Calculated properties

* monoclinic Cs4CrSe3S (Cm, No. 8): DFT-PBEsol net magnetic moment 0.2 μB/atom
* monoclinic MgMoF6 (C2/m, No. 12): HSE06+D3 net magnetic moment 0.2 μB/atom
* monoclinic Ba2CuP2O8 (C2/m, No. 12): hybrid DFT (HSE06) (remark: not the ground state) net magnetic moment 0.1 μB/atom
* monoclinic CoC4N2H8O4 (C2/m, No. 12): HISS net magnetic moment 0.2 μB/atom
* cubic HfFeIrGa (F-43m, No. 216), (110) slab, 8.7 Å thick: DFT (r2SCAN) net magnetic moment 0.5 μB/atom
* orthorhombic EuZn2Si2 (Fmmm, No. 69): mBEEF net magnetic moment 1.4 μB/atom
* monoclinic Ba2CoB2O6 (C2/m, No. 12), (100) slab, 4.2 Å thick: DFT (r2SCAN) (remark: not the ground state) net magnetic moment 0.3 μB/atom
* rhombohedral FeCo4Ni2 (R3m, No. 160), (11-20) slab, 6.1 Å thick: DFT (LDA) net magnetic moment 1.5 μB/atom